First-principles data

Compound  Space group  Case  Method  Remark  Result
monoclinic Al2Ga5P3Sb4  Cm  antimony-site bismuth (site 2 of 4), 1 out of 12  SCAN+rVV10  -  calculated E_LUMO − E_HOMO 0.000 eV
monoclinic In3Ti4Hf2  C2/m  (100) surface plane, 6.9 Å thin film  HSEsol  -  WF 4.05 eV
tetragonal Bi2CuPd9  P4/mmm  bismuth-site antimony, 1 out of 4  DFT-HSE06  -  mean density of states in a window of roughly ±0.4 eV centred on EF 0.429 states/eV per atom
GaZnSc2  -  (110)-oriented slab, approximately 9 Å thick, with Al on the outermost Ga sites  DFT-PBEsol  -  average nearest-neighbor distance 2.841 Å; out-of-plane distance between the outermost atoms 7.249 Å; substituent–host NN distance in the slab 2.879 Å
Sn3GeSi2N8  R3m  neutral N vacancy (next to 1 Ge), 28-atom cell, from the pure elements  DFT-HSE06  doubtful: it includes the strain energy of another functional's geometry  defect formation energy 2.22 eV
Mg2Au9  C2/m  (001) surface, 6.2 Å film  WC  doubtful: it includes the strain energy of another functional's geometry  surface energy 1.56 J m-2
cubic Zn2Ti3O  P4132  (001) surface plane, 8.4 Å thin film  WC  -  WF 3.12 eV
Cd5Se3Te2  R3m  (010) surface, 4.4 Å film  DFT-r2SCAN  -  electron affinity χ 3.52 eV
tetragonal CoMo3V4  P4/mmm  -  PBEsol+DMFT  -  highest long-lived on-site d-electron moment in the paramagnetic (PM) phase 0.517 μ_B; largest equal-time local magnetic moment of any d shell 1.883 μ_B
monoclinic Pt2Sn2SSe7  Cm  2D slab, 1L  rVV10  doubtful  electron affinity χ 4.91 eV
tetragonal Ga3CuIr4  I4/mmm  (100) surface plane, 4.2 Å thin film  DFT-HSE06  doubtful: it includes the strain energy of another functional's geometry  surface energy 2.12 J m-2
K2HSBr  P21/m  (010) surface, 12.0 Å film  DFT-HSE06  -  VBM depth below vacuum 5.54 eV
tetragonal Zn8Pd  I4/mmm  -  BEEF-vdW  -  mean density of states in a window of roughly ±0.2 eV centred on EF 0.256 states/eV per atom
monoclinic Al2GaIn2As5  C2  (100) surface plane, 18.5 Å thin film  DFT (LDA)  -  calculated smallest valence-to-conduction band gap at the same k-point 1.002 eV
monoclinic SnSr2S3  C2/c  (100) surface plane, 12.6 Å thin film  DFT-HSE06  doubtful: it includes the strain energy of another functional's geometry  surface energy 0.80 J m-2
C15 Co2Sc  -  neutral cobalt monovacancy, simulation box of 24 atoms  PBEsol+DMFT  -  highest long-lived on-site d-electron moment in the paramagnetic (PM) phase 0.391 μ_B; largest equal-time local magnetic moment of any d shell 1.498 μ_B